Simulation summary

- MoF$_5$* dissociation to MoF$_4$* + F* at the (321) surface of molybdenum: r2SCAN+rVV10//rev-vdW-DF2 (remark: this method puts whole depositions too far uphill) reaction energy with each species adsorbed separately -1.57 eV